* Cd2SnSiAs4 (I-4): r²SCAN+rVV10 net magnetic moment 0.0 μB/atom
* FeCo4Ni4 (I4/mmm, tetragonal): r2SCAN largest atomic moment 2.97 μB, magnetisation 1.54 T, size of the spin polarisation at Fermi level 73 %, lead of parallel spins over the best other order 123 meV per magnetic atom